Simulation summary

monoclinic Tl5LaSe4 (space group C2/m, #12) by r²SCAN+rVV10 shifted to the HSE06 gap -> calculated excess of the optical onset over the energy gap 0.90 eV, direct absorption onset at α = 10 μm⁻¹ 1.91 eV, direct absorption coefficient at 589 nm 14 per μm, η_max of an ideal 0.5 μm thick solar cell (direct transitions only) 10.4 %
orthorhombic SrNiC2 (space group Amm2, #38) by r²SCAN shifted to the HSE06 gap -> calculated excess of the optical onset over the energy gap 0.61 eV, direct absorption onset at α = 10 μm⁻¹ 1.96 eV, direct absorption coefficient at 589 nm 25 per μm, η_max of an ideal 0.5 μm thick solar cell (direct transitions only) 12.9 %